Calculated properties

Q: What does DFT (r2SCAN) give for ScRhAs in Pnma, #62?
A: The permittivity at 633 nm (ε1) is 6.9 and the permittivity at 633 nm (ε2) is 17.

Task: estimate the DFT (r2SCAN) result for Pt2CuSn in P4/mmm, #123.
Answer: formation energy -0.34 eV per atom

Task: estimate the r2SCAN+rVV10 result for C11H10F2O2 in P-1, #2.
Answer: hole mass (along a) 0.90 m_e and hole mass (at 28° from [01−1]) 32 m_e

Q: What does hybrid DFT (HSE06) give for TiV15O24 in P1?
A: The sizes of the largest moments within atomic spheres (V) is 1.75 μB.

Task: estimate the DFT (r2SCAN) result for Hf3TiO8 in P-1.
Answer: electron density of states mass 15 m_e, effective density of conduction states at 300 K 1.5e+21 per cm³, distance to the next conduction band 0.00 eV, hole mass 2.8 m_e, hole density of states mass 4.6 m_e and effective density of valence states at 300 K 2.5e+20 per cm³

Task: estimate the DFT (r2SCAN) result for Sr2HfO4 in Pbam, #55.
Answer: mean Bader charge (Sr) 1.57 e, mean Bader charge (Hf) 2.67 e and mean Bader charge (O) -1.45 e

Q: What does DFT (r2SCAN) give for CaMg9Zn2 in I41/amd, #141?
A: The mean Bader charge (Ca) is 1.34 e and the mean Bader charge (Zn) is -4.05 e.

Q: What does DFT (r2SCAN) give for FeIr3Al4 in I4/mmm, #139?
A: The interband ε2 (3 eV) is 12 and the interband ε2 (5 eV) is 7.4.

Q: What does DFT (r2SCAN) give for Co2Pd2Pt in Immm, #71?
A: The site moments (Co) is 2.23 μB, the site moments (Pd) is 0.32 μB and the site moments (Pt) is 0.40 μB.

Task: estimate the DFT (r2SCAN) result for Mg2UO2(PO4)2 in C2/m, #12.
Answer: field gradient Vzz (Mg) 1.99 ×10²¹ V/m², field gradient's asymmetry (Mg) 0.38, quadrupole coupling size (Mg) 9.60 MHz, highest NQR line (Mg) 2.80 MHz, field gradient Vzz (U) 65.6 ×10²¹ V/m² and field gradient's asymmetry (U) 0.35

Q: What does DFT (r2SCAN) give for YIrSi2 in Immm, #71?
A: The states at the Fermi level is 0.33 per eV per atom.

Q: What does DFT (r2SCAN) give for Sc3Ir3Ge2Si in P-62m, #189?
A: The wavelength (dip in reflectance) is 500 nm and the reflectance (dip in reflectance) is 39 %.

Task: estimate the r2SCAN+U+rVV10 result for RbTiI3 in P1, #1.
Answer: bulk modulus 15 GPa

Task: estimate the DFT (r2SCAN) result for Sr6Ag5Zn in Cmmm, #65.
Answer: interband ε2 (3 eV) 6.3 and interband ε2 (5 eV) 3.7

Q: What does r2SCAN+rVV10 give for Na2Sb5O3(SCN)2F9 in P-1?
A: The formation energy is -1.69 eV per atom.

Task: estimate the DFT (r2SCAN) result for Ca4ScGa5 in P4/mmm, #123.
Answer: interband ε2 (3 eV) 10 and interband ε2 (5 eV) 5.0

Task: estimate the r2SCAN + SOC result for CsAgIn2Br8 in P-3, #147.
Answer: valence spin splitting 0.00 meV, valence spin splitting coefficient α 0.00 eV Å, conduction spin splitting 0.00 meV and conduction spin splitting coefficient α 0.00 eV Å

Task: estimate the DFT (r2SCAN) result for MgPtGa4 in Cmcm, #63.
Answer: bulk modulus 86 GPa

Q: What does r2SCAN+rVV10 give for C14H24FeKN8 in I4/m, #87?
A: The field gradient Vzz (K) is -1.67 ×10²¹ V/m², the field gradient's asymmetry (K) is 0.18, the quadrupole coupling size (K) is 2.43 MHz, the highest NQR line (K) is 1.22 MHz, the field gradient Vzz (Fe) is -12.6 ×10²¹ V/m² and the field gradient's asymmetry (Fe) is 0.20.

Q: What does DFT (r2SCAN) give for Ni3Ge in P63/mmc, #194?
A: The unscreened plasma energy of free electrons is 4.17 eV, the least unscreened plasma energy over polarisations is 3.23 eV, the lowest plasmon is 18.59 eV, the plasmonic quality −ε1/ε2 at 633 nm is 0.32, the sunlight absorbed by an opaque piece is 38 % and the daylight through a 10 nm film is 25 %.

Q: What does DFT (r2SCAN) give for ZrCoAl5 in P4/mmm, #123?
A: The quadrupole coupling size (Co) is 13.1 MHz and the highest NQR line (Co) is 2.81 MHz.

Task: estimate the DFT (r2SCAN) result for Gd3Ru in Pnma, #62.
Answer: field gradient Vzz (Ru) 5.90 ×10²¹ V/m², field gradient's asymmetry (Ru) 0.73, quadrupole coupling size (Ru) 65.6 MHz and highest NQR line (Ru) 18.1 MHz

Task: estimate the DFT (r2SCAN) result for Ba3Pt3Sn in Cmcm, #63.
Answer: states at the Fermi level 0.65 per eV per atom

Task: estimate the DFT (r2SCAN) result for Y3Zn3Si2 in Cmcm, #63.
Answer: states at the Fermi level 0.44 per eV per atom

Q: What does DFT (r2SCAN) give for alpha-ThSi2-type AmSi2?
A: The interband ε2 (0.5 eV) is 64, the interband ε2 (0.75 eV) is 52, the interband ε2 (1 eV) is 36, the interband ε2 (1.25 eV) is 31, the interband ε2 (1.5 eV) is 30 and the interband ε2 (2 eV) is 22.

Q: What does DFT (r2SCAN) give for Sc2C in P-31m?
A: The field gradient Vzz (Sc) is -6.01 ×10²¹ V/m², the field gradient's asymmetry (Sc) is 0.94, the quadrupole coupling size (Sc) is 32.0 MHz and the highest NQR line (Sc) is 6.21 MHz.

Task: estimate the DFT (r2SCAN) result for Y2Ga3 in Fdd2, #43.
Answer: mean Bader charge (Y) 1.52 e and mean Bader charge (Ga) -1.02 e

Q: What does hybrid DFT (HSE06) give for ScF3 in Pm-3m?
A: The calculated least direct gap is 9.31 eV and the calculated band gap with spin-orbit coupling is 8.78 eV.

Task: estimate the DFT (r2SCAN) result for Ta4AuGaC2 in P-6m2.
Answer: electrons per atom (filled shells, Ta 5d) 3.9, band centre from the Fermi level (filled shells, Ta 5d) -3.68 eV, electrons per atom (filled shells, Au 5d) 9.5, band centre from the Fermi level (filled shells, Au 5d) -5.06 eV, electrons per atom (filled shells, Ga 4s) 1.1 and band centre from the Fermi level (filled shells, Ga 4s) -6.96 eV

Q: What does r2SCAN+U give for cubic perovskite AgNiF3?
A: The magnetic moment is 0.00 μB per atom.

Task: estimate the hybrid DFT (HSE06) result for Na2CaIrO4 in P2/m, #10.
Answer: calculated band gap 1.25 eV

Q: What does r2SCAN shifted to the HSE06 gap give for ordered In0.25Al0.75N in Cm, #8?
A: The refractive index at 589 nm (along b) is 2.14, the refractive index at 589 nm (at 17° from c) is 2.17 and the refractive index at 589 nm (at 45° from a) is 2.22.